First-principles data

crystal, case, theory, remark, log10 K_assoc at T = 25 °C
[Al(H₂O)₆]³⁺ + C₂H₆O₂ ⇌ [Al(C₂H₆O₂)(H₂O)₅]³⁺ + H₂O in water, "ligand, in any protonation state: ethylene glycol", LC-ωPBE-D3(BJ)/SMD//B3LYP-D4 with no outer waters, the same calculation in ωB97M-V/SMD missed its lab check; the method's mean absolute error on like measurements is 8.8 log units, 1.3
aqueous complexation reaction [Ru(H₂O)₆]³⁺ + CH₂N₅⁻ = [Ru(CH₃N₅)(OH)(H₂O)₄]²⁺ + H₂O, "ligand, in any protonation state: 5-aminotetrazolate", ωB97M-V/C-PCM//B3LYP-D4 with no outer waters, the same calculation in ωB97M-V/SMD missed its lab check, 32.2